DFT results

ωB97X-D3(BJ) predicts that the product complex of the gas-phase ligand exchange SiH3N(CH3)2 + Zn(C2H5)2 → SiH2(CH2CH3)(N(CH3)2) + ZnH(C2H5) (singlet) has a r_Zn–H (bond formed during the reaction) of 1.57 Å and a Mayer bond order of the Zn–H bond formed in the reaction of 0.97. ωB97X-D3(BJ) gives gaseous ZnHPh (name: hydrido(phenyl)zinc) a center-to-ligand Zn-H separation of 1.537 Å, a center-to-ligand Zn-C separation of 1.938 Å and a carbon–zinc–hydrogen angle of 180 deg. ωB97X-D3(BJ) gives gaseous ZnHBr⁻ (doublet, anion of: bromohydridozinc) a Zn–H distance of 1.636 Å, a Zn–Br distance of 2.470 Å and a bromine–zinc–hydrogen angle of 117 deg. PBE0-D3(BJ) predicts that gaseous ZnHMe has a r(Zn-H) between the central atom and the ligand of 1.526 Å, a r(Zn-C) between the central atom and the ligand of 1.926 Å, an intrinsic atomic orbital charge on the central Zn of 1.10 e and a Bader charge of the central Zn atom of 0.77 e.